{"compound": "clean (0001) facet of Ru", "system": "reaction CoCp2 → C10H9Co* + H* (by C-H scission; CoCp2 = bis(cyclopentadienyl)cobalt) at a full inhibitor layer of bis(dimethylamino)dimethylsilane (bound by SiMe2(NMe2)2 → SiC6H17N2* + ½ H2; 1.9 per nm²), less one molecule per cell,, slab cell with a surface area of 1.57 nm²", "method": "r2SCAN+rVV10", "Bader charge on the reacting Ru atom in the transition state [e]": 0.06, "Bader charge on the reacting C atom in the transition state [e]": -0.28, "Bader charge on the reacting H atom in the transition state [e]": -0.02}